We ran r²SCAN+SOC on tetragonal CuSmP₂ in No. 139 (remark: The undoped crystal's own electrons and holes change the coefficient by 10 μV/K or more up to 10²¹ per cm³ at 300 K, up to 10²¹ at 600 K and up to 10²¹ at 900 K, and the second set's often at heavier doping and lower temperature too. Those values, of which some even have their sign reversed, hang on the overlap, and on giving electrons and holes the same relaxation time. r2SCAN can close a real gap. In the DFT code and without spin-orbit coupling, HSE06 gives these bands no gap) and found that its intrinsic Seebeck coefficient at room temperature is -1 uV/K, its intrinsic Seebeck coefficient at 600 K is -5 uV/K and its intrinsic Seebeck coefficient at 900 K is -9 uV/K.
When cubic Bi₅Gd₃O₁₂ in No. 217 is calculated with r2SCAN, the first-neighbor distance r(Bi–O) is 2.07 Å and the first-neighbor distance r(Gd–O) is 2.30 Å.
We ran r2SCAN on orthorhombic FeMn₅ in No. 65 and found that its rms atomic displacement of manganese per Cartesian direction at 0 K is 0.044 Å and its rms atomic displacement of iron per Cartesian direction at 0 K is 0.042 Å.
When orthorhombic BeCd₂O₃ in No. 36 (at a temperature of 300 K) is calculated with r2SCAN, the phonon frequency below which 50% of the heat is carried for a grain size of 100 nm is 61 cm⁻¹ and the phonon frequency below which 90% of the heat is carried for a grain size of 100 nm is 327 cm⁻¹.
We ran r²SCAN+rVV10 on Ag3NbSe2S2 in Cmm2 and found that its calculated VBM–CBM gap is 1.65 eV.
When monoclinic SnGe₃S₄ in No. 6 (at a temperature of 300 K) is calculated with r²SCAN+rVV10, the median velocity of phonons carrying heat along the best-conducting direction is 1.7 km/s and the median τ_ph (heat carriers, highest-κ direction) is 8.6 ps.
When monoclinic Ti₃C₂O in No. 12 is calculated with r2SCAN, the electron-phonon interaction constant λ_el-ph is 0.38, the percentage of the electron-phonon coupling constant λ from the three lowest branches is 12 %, the superconducting critical temperature T_c is 0.54 K, the superconducting Tc from anisotropic theory is 0.71 K, the McMillan T_c is 0.63 K and the superconducting transition temperature from the Allen–Dynes formula is 0.64 K.
When electrons in monoclinic Zr₃Ca₂O₈ in No. 12 is calculated with HSE06+SOC, the thermopower at 600 K for a doping level of 1e+18 cm⁻³ is -621 uV/K, the thermopower at 600 K for a doping level of 1e+19 cm⁻³ is -424 uV/K, the thermopower at 600 K for a doping level of 1e+20 cm⁻³ is -234 uV/K and the thermopower at 600 K for a doping level of 1e+21 cm⁻³ is -88 uV/K.